{"compound": "single oxygen vacancy with an added SH unit near the amorphous Al2O3/amorphous InGaZnO4 heterointerface", "system": "z = 0.6 Å into amorphous Al2O3, with z = 0 at interface 1", "method": "HISS", "remark": "one site in one model; a metastable level in HSE06; the glass itself may hold the carrier; the passivant doesn't stay bonded at the defect; the same calculation in HSE06 missed its lab check", "transition level above valence band of amorphous InGaZnO4 (+3/+2) [eV]": 3.03}
{"compound": "near-interfacial V_O defect containing 2 added H atoms, a-SiO2 on a-InGaZnO4", "system": "z = 0.3 Å into amorphous SiO2, with z = 0 at interface 1", "method": "HISS", "remark": "one site in one model; a metastable level in HSE06; the same calculation in HSE06 missed its lab check", "transition level above valence band of amorphous InGaZnO4 (+1/0) [eV]": 1.24}